{"compound": "Nb3WB4", "space_group": "Cm", "method": "r²SCAN", "average W-site bond length (7 nearest neighbors) [Å]": 2.405}
{"compound": "Ti₂WHfSi₄", "space_group": "Pm, #6", "method": "r²SCAN", "average W-site bond length (7 nearest neighbors) [Å]": 2.647}